Simulation summary

transition-state theory on rev-vdW-DF2//r²SCAN+rVV10 predicts that the reaction HfCl4 → HfCl3* + Cl* at a full inhibitor layer of (tert-butyl)(dimethylamino)dimethylsilane (bound by SiMe2(tBu)(NMe2) → SiC8H20N* + ½ H2; 2.0 per nm²), less one molecule per cell, on clean (110) surface of tungsten (in-plane cell area 1.48 nm², pressure of the gas 10 Pa) (remark: not checked against measurements; with estimated vibrations) has a k$_{B}$ T² d ln k/dT for the reaction from the adsorbed state at 250 °C of 0.50 eV, a log10 of the surface reaction rate constant relative to the adsorbed state, k in s⁻¹, T = 250 °C of 8.3, a log10 k$_{r}$ (reverse reaction, k$_{r}$ in s⁻¹) at 250 °C of 11.9 and a log10 of forward reaction events per site per second at 250 °C, disregarding the reverse reaction of 4.1.

transition-state theory on rev-vdW-DF2//r²SCAN+rVV10 predicts that the reaction Co(CO)2* + H2 → CoH(CO)2* + H* (with that H on an atom that held the fragment) on methylated amorphous SiO2 (a model of SiOCH), with 2.8 Si-CH3 and 1.4 OH per nm², carrying the product of O-H* + CoCp(CO)2 → O-Co(CO)2* + CpH (1.45 nm² cell, gas at 10 Pa) (remark: not checked against measurements; one patch of a glass that a learned potential made; the slab may have a lower form; with estimated vibrations) has a log10 of the surface reaction rate constant relative to the adsorbed state, k in s⁻¹, T = 250 °C of 8.8.

transition-state theory on HSE06-D3(BJ)//r²SCAN+rVV10 predicts that the reaction Hf(NEtMe)4 → HfC12H32N4(H)* (in which the surface's O-H bond parts, with what it took from the surface in brackets; Hf(NEtMe)4 = tetrakis(ethylmethylamido)hafnium) at a full inhibitor layer of aniline (bound by aniline + OH* → C6H6N* + H2O; 4.2 per nm²), less one molecule per cell, on amorphous HfO$_{2}$ surface with an OH density of 6.7 nm⁻² (in-plane cell area 1.19 nm², pressure of the gas 10 Pa) (remark: not checked against measurements; one patch of a glass that a learned potential made; with estimated vibrations) has a log10 k$_{r}$ (reverse reaction, k$_{r}$ in s⁻¹) at 250 °C of 9.6.

transition-state theory on optB88-vdW//r²SCAN+rVV10 gives the reaction [C4H9S]* + Al(iBu)3 → iBu* + [C4H9S]Al(iBu)2 (Al(iBu)3 = triisobutylaluminium) at a full inhibitor layer of butanethiol (bound by BuSH → C4H9S* + ½ H2; 5.7 per nm²), less one molecule per cell, on clean (0001) surface of ruthenium (in-plane cell area 1.57 nm², pressure of the gas 10 Pa) (remark: not checked against measurements; a higher saddle may lie on the way; an inhibitor lifts off the surface, over an unknown barrier; an unconfirmed saddle; with estimated vibrations) a log10 of the surface reaction rate constant relative to the adsorbed state, k in s⁻¹, T = 250 °C of -5.9.

rev-vdW-DF2//r²SCAN+rVV10 predicts that the reaction HfCp(NMe2)3 → Hf(NMe2)3* + C5H5* (HfCp(NMe2)3 = (cyclopentadienyl)tris(dimethylamido)hafnium) on pristine W-terminated WC(0001) surface (cell footprint 0.88 nm²) (remark: not checked against measurements) has an adsorbed-product state energy with respect to the isolated reactants (with annealing of the surface) of -2.87 eV.

transition-state theory on optB88-vdW//r²SCAN+rVV10 predicts that AlCl3 adsorbed on a full inhibitor layer of (dimethylamino)trimethylsilane (bound by SiMe3(NMe2) → SiC5H14N* + ½ H2; 2.0 per nm²) on clean (110) surface of molybdenum (in-plane cell area 1.54 nm², pressure of the gas 10 Pa) (remark: not checked against measurements; the inhibitors move aside, over an unknown barrier; with estimated vibrations) has a log₁₀ of the equilibrium fractional surface coverage of the undissociated molecule at 250 °C, reactions excluded of 0.0.

optB88-vdW//r²SCAN+rVV10 gives the reaction O-H* + Ru(acac)3 → O-Ru(acac)2* + Hacac (Ru(acac)3 = tris(acetylacetonato)ruthenium) on amorphous Al$_{2}$O$_{3}$ surface with an OH density of 7.2 nm⁻² (cell footprint 2.22 nm²) (remark: not checked against measurements; one patch of a glass that a learned potential made; other bonds change too; the product isn't quite the equation's; the slab has a lower form) a ΔE$_{r}$ for non-interacting reactants going to non-interacting products of 0.65 eV.

transition-state theory on ωB97M-V//r²SCAN+rVV10 gives methoxo(methyl)bis(methylcyclopentadienyl)hafnium adsorbed on Si(110), with one H on each top Si atom (1.25 nm² cell, gas at 10 Pa) (remark: not checked against measurements) a log₁₀ of the equilibrium fractional surface coverage of the undissociated molecule at 250 °C, reactions excluded of -8.2.